Simulation summary

TaHfGe (No. 62) / DFT (r2SCAN) / density ρ 13.25 g/cm³ / mean nearest-neighbor separation 2.676 Å / a 6.996 Å / length of lattice vector b 3.633 Å / unit-cell edge length c 8.522 Å / mean separation ⟨d⟩ between tantalum and its 6 closest neighbors 2.708 Å
Al2IrCoO8 (No. 71) / DFT (r2SCAN) / density ρ 6.450 g/cm³ / mean nearest-neighbor separation 1.864 Å / a 5.842 Å / length of lattice vector b 6.111 Å / unit-cell edge length c 6.247 Å / mean separation ⟨d⟩ between iridium and its 6 closest neighbors 1.914 Å
Sn4Au3AgSb4 (No. 215) / DFT (PBEsol) / density ρ 9.031 g/cm³ / mean nearest-neighbor separation 2.913 Å / a 6.734 Å / mean separation ⟨d⟩ between silver and its 8 closest neighbors 2.931 Å / mean separation ⟨d⟩ between gold and its 8 closest neighbors 2.911 Å
FePdPt3 (P-1) / DFT (r2SCAN) / density ρ 16.81 g/cm³ / mean nearest-neighbor separation 2.677 Å / a 4.760 Å / length of lattice vector b 5.495 Å / unit-cell edge length c 6.175 Å / mean separation ⟨d⟩ between platinum and its 12 closest neighbors 2.754 Å
PtMo3SeS3Te4 (No. 160) / DFT (r2SCAN) / density ρ 7.016 g/cm³ / mean nearest-neighbor separation 2.505 Å / a 7.211 Å / unit-cell edge length c 18.42 Å / mean separation ⟨d⟩ between sulfur and its 3 closest neighbors 2.399 Å / mean separation ⟨d⟩ between selenium and its 3 closest neighbors 2.473 Å
Hf4Cu4Ge2Si2Bi3Sb (No. 42) / DFT (r2SCAN) / density ρ 10.41 g/cm³ / mean nearest-neighbor separation 2.719 Å / a 7.664 Å / length of lattice vector b 7.666 Å / unit-cell edge length c 20.83 Å / mean separation ⟨d⟩ between antimony and its 8 closest neighbors 2.805 Å
Hf3TiRh4Si4 (Pm) / DFT (r2SCAN) / density ρ 10.01 g/cm³ / mean nearest-neighbor separation 2.523 Å / a 6.437 Å / length of lattice vector b 3.877 Å / unit-cell edge length c 7.365 Å / conventional unit cell angle β 90.24 deg
Cr2Tl4F2ICl5 (No. 12) / DFT (r2SCAN) / density ρ 5.704 g/cm³ / mean nearest-neighbor separation 2.597 Å / a 6.832 Å / length of lattice vector b 16.80 Å / unit-cell edge length c 6.795 Å / conventional unit cell angle β 109.3 deg
tantalum disilicide (No. 139) / DFT (r2SCAN) / density ρ 9.047 g/cm³ / mean nearest-neighbor separation 2.674 Å / mean separation ⟨d⟩ between silicon and its 10 closest neighbors 2.686 Å; vs experimental value: TaSi2 (hexagonal, P6222): density 9.14 g/cm³ (theoretical density)
ordered Hf0.125Zr0.125Ti0.75N (No. 69) / DFT (r2SCAN) / density ρ 6.824 g/cm³ / mean nearest-neighbor separation 2.126 Å / a 6.132 Å / length of lattice vector b 8.669 Å / unit-cell edge length c 12.25 Å / mean separation ⟨d⟩ between hafnium and its 6 closest neighbors 2.177 Å
Cu2V6TiTa3 (No. 160) / DFT (r2SCAN) / density ρ 9.777 g/cm³ / mean nearest-neighbor separation 2.595 Å / a 4.887 Å / unit-cell edge length c 25.21 Å / mean separation ⟨d⟩ between titanium and its 16 closest neighbors 2.947 Å / mean separation ⟨d⟩ between tantalum and its 16 closest neighbors 2.950 Å
Zr2Ir2SiGe (Pmn21) / DFT (r2SCAN) / density ρ 11.26 g/cm³ / mean nearest-neighbor separation 2.578 Å / a 4.000 Å / length of lattice vector b 6.596 Å / unit-cell edge length c 7.465 Å / mean separation ⟨d⟩ between germanium and its 9 closest neighbors 2.694 Å